Computed values

Formula	Space group	Functional	Remark	Mixing enthalpy with respect to P-31m Sn3Sb2Se6 and P-31m Sn3Bi2Se6 [meV per atom]
BiSbSe6Sn3	P312, no. 149	PET-OMAD-S (machine-learned potential)	doubtful: the cell and its end members may not have kept one structure	0.532